Calculated properties

## In₂CuAg (space group No. 6)
r²SCAN results
formation enthalpy: 0.04 eV/atom

## chalcopyrite ZnSiAs2 (space group I-42d), at 2 GPa
PBEsol results
remark: without LO-TO splitting
highest Γ-point phonon frequency: 401 cm⁻¹

## TiW2RuN2 (space group Imm2)
PBEsol results
average DOS within approximately ±0.2 eV of the Fermi level: 0.448 states/eV per atom
GH: 124.8 GPa
Young's modulus (Voigt–Reuss–Hill average): 328.9 GPa
Drude plasma energy ħω_p averaged over directions: 2.877 eV
directionally averaged resistivity–mean free path product: 18.63 10⁻¹⁶ Ω m²
Voigt-Reuss-Hill Poisson ratio ν_VRH: 0.318

## ordered Ga₀.₂₅Al₀.₇₅Sb (space group No. 6)
PBEsol results
theoretical density: 4.542 g/cm³
mean nearest-neighbor separation: 2.659 Å
a: 7.145 Å
cell parameter along the b axis: 4.344 Å
unit-cell parameter c: 7.510 Å
interaxial angle β in the conventional cell: 90.02 deg